Simulation summary

According to r2SCAN+rVV10, monoclinic GdThC₂Br in Cm has a formation energy per atom of -0.91 eV/atom.